Calculated properties

| Compound | Space group | Case | Method | Remark | Result |
|---|---|---|---|---|---|
| 1T-TaS2 | P-3m1, No. 164 | ε_[11-20] = -2%, uniaxial | rev-vdW-DF2 | - | D(E) averaged from about 0.2 eV below to about 0.2 eV above EF 0.468 states/eV per atom; Fermi-surface average of vF 5.576 10⁵ m/s; strain energy 4.140 meV per atom; stress along the uniaxial loading direction (positive for tension) -3.487 GPa |
| C6H4Br2O2S | Pc, No. 7 | - | DD-r2SCANH | - | computed minimum direct band gap 5.692 eV |
| N6 Ta1 Ti1 Zr4 | Amm2, No. 38 | (100) plane strained biaxially by -1% | PBEsol+DMFT | - | maximum long-time d-shell magnetic moment in the paramagnetic phase 0.080 Bohr magnetons; maximum instantaneous local moment of a d shell 1.412 Bohr magnetons; quasi-particle mass in units of the bare band mass 1.033 |
| Ga3 Mg2 Mn1 | R-3m, No. 166 | - | hybrid DFT (HSE06) | - | net spin moment 0.00 μ_B/atom |
| Al1 Ga3 In1 Sb5 | Cm, No. 8 | +3% uniaxial deformation along [1-100], cell otherwise fixed | DFT-LDA | - | strain energy 7.516 meV per atom; stress along the uniaxial loading direction (positive for tension) 2.676 GPa |
| Ba4 O3 | R-3m, No. 166 | external pressure of 2 GPa | SCAN+rVV10 | - | D(E) averaged from about 0.2 eV below to about 0.2 eV above EF 0.352 states/eV per atom |
| Cl8 Ge3 | F-43c, No. 219 | external pressure of 2 GPa | PBEsol+D3(BJ) | - | hole eff. mass (directional harmonic avg.) 4.370 m₀ |
| Au2 Fe1 O8 Ru1 | I-4, No. 82 | - | DFT (r2SCAN) | - | average volume per atom 12.3 Å3/atom |
| Cl4 K1 O1 Os1 | C2/m, No. 12 | - | DFT-LDA | doubtful: it includes the strain energy of another functional's geometry | ΔHf -1.39 eV per atom |
| Au2 Ca3 Sb4 Zn2 | P-3m1, No. 164 | (0001) plane strained biaxially by -2.4% | hybrid DFT (HSE06) | - | D(E) averaged from about 0.4 eV below to about 0.4 eV above EF 0.110 states/eV per atom |
| Mg4 P2 Pb1 Sb2 | P4/mmm, No. 123 | - | DFT (r2SCAN) | doubtful: the average over energy may be far from the value at the Fermi level itself, and can even change the other way | D(E) averaged from about 0.2 eV below to about 0.2 eV above EF 0.582 states/eV per atom |
| C1 N1 Nb4 O2 | P4/mmm, No. 123 | - | MACE-MPA-0 (machine-learned potential) | doubtful: it relaxed to a cell whose proportions differ from the given one's by over 8% | average volume per atom 11.2 Å3/atom |